- molybdenum ditelluride (MoTe2), atomically thin sheet, +2.4% biaxial strain in its plane: r2SCAN strain energy 13.45 meV/atom, average in-plane stress (tensile positive) 2.396 N/m